Calculated properties

crystal, symmetry, case, method, substitutional energy [eV]
HfNi2Si2, I4/mmm, "cadmium incorporated on the hafnium sublattice (Cd_Hf), 1 in 5", r2SCAN+SOC, 3.65